Calculations on the reaction Ru(C2H5)(Cp)* → Ru(Cp)* + C2H5* on Ru(10-11) with r2SCAN+rVV10//rev-vdW-DF2 (remark: the same calculation in rev-vdW-DF2 missed its lab check; the barrier may be far too high, as the path may not begin at the reactant's lowest pose) yield a transition-state energy relative to the adsorbed reactant of 0.86 eV.

With rev-vdW-DF2, we obtain for the decomposition of surface-bound BCl2 to surface-bound BCl and Cl on Mo(110) with 23.2 coadsorbed B atoms per nm² (slab area 1.12 × 10⁻¹⁴ cm² per cell) (remark: this method missed its lab check on clean surfaces' barriers) a transition-state energy relative to the adsorbed reactant of 0.23 eV, a transition-state energy relative to the separately adsorbed products of 1.01 eV and a difference in gas-referenced transition-state energy between the covered and clean surfaces (covered − clean) of 0.72 eV.

With rev-vdW-DF2, we obtain for *CH3CH → *CH2CH + *H over Rh(211) (remark: this method missed its lab check) a transition-state energy relative to the adsorbed reactant of 0.34 eV.